1. conversion of adsorbed cyclo[CCCHCHCH] to adsorbed CHCHCCCH on CoSi2(110) terminated by both Co and Si: rev-vdW-DF2 (remark: this method missed its lab check; the surface itself rearranges; the barrier may be far too high, as the path may not begin at the reactant's lowest pose) transition-state energy relative to the adsorbed reactant 1.93 eV
2. chd* → cyclo[CH2CHCHCHCHCH]* + H* over iridium (111) precovered with 2.9 CH2CHCH2 adsorbates per nm², 1.03 nm² cell, chd: 1,3-cyclohexadiene: rev-vdW-DF2 (remark: this method missed its lab check on clean surfaces' barriers; the layer rearranges into a higher form than its reference, and a lower one may exist) transition-state energy relative to the adsorbed reactant 0.64 eV, difference in gas-referenced transition-state energy between the covered and clean surfaces (covered − clean) 0.85 eV
3. reaction RhCp(CO)2* → Rh(CO)2* + (Cp)* on Rh(211) precovered with 1.7 (Cp) per nm², 1.78 nm² of surface per periodic cell: r2SCAN+rVV10//rev-vdW-DF2 (remark: the same calculation in rev-vdW-DF2 missed its lab check on clean surfaces' barriers; the layer rearranges into a higher form than its reference, and a lower one may exist; an adsorbate's ring lies on the surface, and has nearly left its metal; the search may have missed a lower arrangement of the layer; the slab's lower magnetic state isn't used) transition-state energy relative to the adsorbed reactant 0.49 eV
4. the reaction WOCl4* → WOCl3* + Cl* on Si-terminated tetragonal WSi2(112) precovered with 7.2 H per nm², 1.24 nm² cell: rev-vdW-DF2 (remark: this method missed its lab check on clean surfaces' barriers; the layer rearranges into a higher form than its reference, and a lower one may exist; DFT didn't follow the whole path) transition-state energy relative to the adsorbed reactant 0.83 eV
5. the reaction CH3OH* → CH2OH* + H* on Mo(321) precovered with 3.6 N(CH3)2 per nm², 1.11 nm² cell: RPBE//rev-vdW-DF2 (remark: the reactant is unbound in this method, so this means little) transition-state energy relative to the adsorbed reactant 0.96 eV
6. the reaction Ru(C2H5)Cp(CO)2* → Ru(cyclo[CCHCHCHCH])(C2H5)(CO)2* + H* on Ru(10-15) precovered with 4.1 C2H5 per nm², 1.69 nm² cell: rev-vdW-DF2 (remark: this method missed its lab check on clean surfaces' barriers; the barrier may be far too high, as the path may not begin at the reactant's lowest pose) transition-state energy relative to the adsorbed reactant 0.65 eV
7. the reaction cyclo[CH(SiCl2)CHCHCHCH]* → cyclo[CH(SiCl)CHCHCHCH]* + Cl* on Si-terminated HfSi(210) (axes b < c < a): optB88-vdW//rev-vdW-DF2 (remark: the same calculation in rev-vdW-DF2 missed its lab check) transition-state energy relative to the adsorbed reactant 0.04 eV
8. the reaction Al(CH3CH(CH2)CH3)2Cl* → Al(CH3CH(CH2)CH3)Cl* + CH3CH(CH2)CH3* on Al/Cu-terminated θ-CuAl2(101): rev-vdW-DF2 (remark: this method missed its lab check) transition-state energy relative to the adsorbed reactant 0.38 eV, transition-state energy relative to the gas-phase reactant -1.16 eV
9. reaction Hf(CH3O)(MeCp)2(NH)* → Hf(CH3O)(MeCp)2N* + H* on Hf/N-terminated HfN(100): r2SCAN+rVV10//rev-vdW-DF2 (remark: the same calculation in rev-vdW-DF2 missed its lab check) transition-state energy relative to the adsorbed reactant 1.50 eV
10. reaction Al(CH3CH(CH2)CH3)3Cl* → Al(CH3CH(CH2)CH3)2Cl* + CH3CH(CH2)CH3* on Al-terminated D023-ZrAl3(110): optB88-vdW//rev-vdW-DF2 (remark: the same calculation in rev-vdW-DF2 missed its lab check; the barrier may be too low, as DFT didn't follow the whole path) transition-state energy relative to the adsorbed reactant 0.46 eV
11. SiH3N(CH3)2* dissociation into SiH2N(CH3)2* and H* on Si-terminated TaSi2(10-12) with 6.5 preadsorbed I atoms per nm², 1.53 nm² of surface per periodic cell: rev-vdW-DF2 (remark: this method missed its lab check on clean surfaces' barriers; the surface itself rearranges; an adsorbed state may be short-lived; it may split as it lands; the search may have missed a lower arrangement of the layer) transition-state energy relative to the adsorbed reactant 1.73 eV
12. dissociation of adsorbed CHCCH2O into adsorbed CHCCHO and H on Co(0001): RPBE//rev-vdW-DF2 transition-state energy relative to the adsorbed reactant 0.62 eV